DFT results

aluminum tantalum oxide AlTaO4 (space group Cm), Cm chemical order, 50% hetero-pairs
functional: PET-MAD-S 1.6 (machine-learned potential)
E − E(Cmc21 ordering): -5.636 meV per atom